Computed values

Compound & Space group & System & Method & Remark & Result \\
\hline
fcc Ni & - & Nb$_{\mathrm{Ni}}$, 1 in 27 & PBEsol & - & energy of substitution -0.92 eV \\
LuCo$_{2}$Ge$_{2}$(100) surface & #139 & 7.7 Å film & PBEsol & - & surface energy 2.04 J/m^2 \\
ordered In$_{0.75}$Ga$_{0.25}$Se$_{0.75}$S$_{0.25}$ & - & ultrathin sheet & LDA & - & ionization potential 6.19 eV \\
Ni2Pt2AlSi7 & Fmm2 & - & PBEsol & - & calculated band-gap energy 0.00 eV \\
Rb$_{3}$MgH$_{5}$ & #140 & Zn$_{\mathrm{Mg}}$, 1 in 4 & r²SCAN & - & calculated widest DOS gap near the Fermi level E$_{F}$ 3.518 eV; calculated electronic gap between occupied and empty levels 3.518 eV \\
K2PdS2 & Cmc21 & - & AM05 & doubtful & orientationally averaged effective hole mass (harmonic average) 1.564 m₀ \\
HfTeH$_{2}$(11$\bar{2}$0) surface & #160 & 5.3 Å film & HSE06+BSE & - & binding energy of the first direct exciton 0.606 eV; spectral position of the lowest-energy bright exciton 1.106 eV \\
Na$_{2}$CdSnTe$_{4}$ & #82 & - & RS-DDH & - & calculated widest DOS gap near the Fermi level E$_{F}$ 2.056 eV; calculated electronic gap between occupied and empty levels 2.056 eV \\
Zr$_{5}$Ni$_{4}$Al & #83 & Nb$_{\mathrm{Zr}}$ (4-fold site), 1 in 15 & r²SCAN & - & average DOS within approximately ±0.4 eV of the Fermi level 0.731 states/eV per atom \\
Pb$_{4}$MgTe$_{2}$SSe$_{2}$ & #107 & - & r²SCAN & - & average volume per atom 30.1 A^3/atom \\
YNiIn & P31m & Hf substituting for Y, 1 in 9 & HSE06 & - & energy of substitution 0.50 eV \\
Nb$_{2}$Mo$_{8}$CuPtAl$_{4}$ & #8 & - & HSE06 & - & calculated band-gap energy 0.00 eV \\